We ran r2SCAN on orthorhombic Sc$_{3}$Mn$_{4}$Fe$_{14}$In$_{4}$Sn$_{14}$ [Cmmm] and found that its ΔE$_{f}$ is -0.1 eV per atom. We ran r2SCAN+rVV10 on rhombohedral CaIn$_{2}$Te$_{4}$ [R$\bar{3}$m] and found that its ΔE$_{f}$ is -0.8 eV per atom. We ran r2SCAN on orthorhombic CaAl$_{2}$ThO$_{6}$ [Pmc2$_{1}$] and found that its ΔE$_{f}$ is -3.6 eV per atom. We ran r2SCAN on orthorhombic RbMoSbO$_{6}$ [Ima2] and found that its ΔE$_{f}$ is -2.0 eV per atom.